InGa₂Sb₃(010) slab [C222₁], 9.4 Å film by DFT (r2SCAN) (remark: doubtful: it includes the strain energy of another functional's geometry) -> surface energy 0.27 J/m^2